First-principles data

crystal	symmetry	system	method	remark	result	lab value
NiAs-type titanium monoarsenide	-	Cr_Ti, -0.8% biaxial strain in the (0001) plane, 1/18 doping	r2SCAN	-	N(E) within ~0.4 eV of E_F 0.699 states/eV per atom; electron spin polarization in an energy window around E_F 0.03 %; largest on-site spin moment 2.824 Bohr magnetons	-
Ga2Se2Te	R-3m	2D sheet, 3L	optB88-vdW	-	calculated E_gap 0.0 eV	-
Sc2BC2	Fmmm	-	PBEsol	-	cell volume per atom 12 Å^3/atom	-
InAlN2	P3m1	neutral Al-on-In antisite, 36-atom cell, from the pure elements	PBEsol	-	formation enthalpy -3.3 eV	-
ordered Sn0.5Si0.5O2 (100) surface	P-421m	4.5-Å-thick slab	HSE06@PBE	-	E_vac − E_VBM 9.3 eV	-
ordered W0.25Mo0.75Te2	Pmm2	V_Te^× (site 2 of 4), 24-site supercell	r²SCAN+rVV10	-	mean outward relaxation of the nearest neighbours around the defect -0.075 Å; largest displacement magnitude among host-lattice atoms 0.091 Å	-
ordered W0.5Mo0.5S2	-	2D sheet	BLYP	-	EA 3.9 eV	-
ordered Ge0.5Si0.5O2 (100) surface	Pmn21	5.6-Å-thick slab	HSE06@PBE	-	calculated E_g^dir 4.676 eV	-
gallium monosulfide (GaS)	R3m	2D sheet, 1-layer	PBE+D3(BJ)	-	formation energy -0.7 eV per atom	-
1T-palladium ditelluride (10-10) surface	-	10.6-Å-thick slab	WC	-	WF 4.8 eV	-
TiFe3Co2	Cmmm	(100) surface, 6.0 Å film	AM05	doubtful	calculated E_gap 0.0 eV	-
MgGe5O6	-	sheet	PBEsol	doubtful	EA 3.3 eV	-
Zr3N2	R-3c	-	SCAN	-	N(E) within ~0.4 eV of E_F 0.434 states/eV per atom	-
SnGeSeTe	Pm	-	PET-OMat-S (machine-learned potential)	doubtful: it includes the strain energy of another functional's geometry	formation energy -0.2 eV per atom	-
rock salt magnesia (001) surface	-	4.2-Å-thick slab	rigid-ion Morse (force field)	-	E_surf 1.1 J/m²	surface energy = 1.2 J/m² ((001) face, extrapolated to 0 K)
covellite CuS	P63/mmc	Br substituting for S (4-fold site), 16.7% Br	r2SCAN	doubtful	N(E) within ~0.4 eV of E_F 0.562 states/eV per atom	-
TaNbCN	P3m1	P_C, x_P = 25%	SCAN	-	N(E) within ~0.4 eV of E_F 0.377 states/eV per atom	-
PbO	-	neutral O vacancy in a sheet, 36-atom cell	PBE	-	thickness t measured between outermost atomic centres 2.581 Å; mean outward relaxation of the nearest neighbours around the defect -0.098 Å; largest displacement magnitude among host-lattice atoms 0.108 Å	-
RuIn3 (001) surface	P42/mnm	3.6-Å-thick slab	PBEsol	-	E_surf 1.4 J/m²	-
Na2HCl	R-3m	S_Cl, biaxially strained by -0.8% in the (0001) plane ({111} in cubic notation), substituted fraction 1/7	PW91	doubtful: it includes the strain energy of another functional's geometry	substitutional energy 3.3 eV	-
distrontium nitride (Sr2N)	R-3m	-	r²SCAN+D3(BJ)	-	N(E) within ~0.2 eV of E_F 0.289 states/eV per atom; avg. Fermi velocity v_F 5.133 10⁵ m/s	-
Li2MnN2	P-3m1	-	r²SCAN+rVV10	-	largest on-site spin moment 2.670 Bohr magnetons	-
Al5GaN6 (10-10) surface	P31m	4.7-Å-thick slab	PBEsol	-	EA 3.5 eV	-
PtCu2Al2	C2/m	-	PBE	-	cell volume per atom 14 Å^3/atom	-
Au	-	(111) film, about 12 Å thick, with Ni for the outermost Au	PBEsol	-	N(E) within ~0.2 eV of E_F 1.616 states/eV per atom; electron spin polarization in an energy window around E_F -76.56 %; largest on-site spin moment 0.648 Bohr magnetons	-
Cu2NI (100) surface	C2	7.0-Å-thick slab	PBE+D4	doubtful	WF 5.5 eV	-
tungstenite (tungsten disulphide)	P63/mmc	ε_biaxial = +2.4%, strain plane (0001)	LDA	-	calculated largest spacing between adjacent energy levels near the Fermi level 0.736 eV; calculated energy gap between occupied and unoccupied states 0.736 eV	unstrained WS2 (2H, P63/mmc): band gap = 1.35 eV (bulk)
TiGe2O6	C2	(001) surface, 17.3 Å film	PBEsol+U	-	EA 4.2 eV	-
RuNi3N (010) surface	C2/m	8.9-Å-thick slab	r²SCAN+rVV10	doubtful: it includes the strain energy of another functional's geometry	E_surf 2.8 J/m²	-
CoCu2 (110) surface	Fm-3m	9.8-Å-thick slab	PBE	-	magnetic moment per atom 0.6 Bohr magnetons per atom	-
ordered Ga0.75Al0.25As	R3m	-	PBEsol	-	cell length a 4.005 Å; cell parameter along the c axis 39.23 Å; theoretical density 4.898 g/cc; average nearest-neighbor distance 2.451 Å; separation of the closest pair of atoms 2.449 Å	-
WSTe	R3m	2D sheet, 2L	PBE	doubtful	E_vac − E_VBM 5.7 eV	-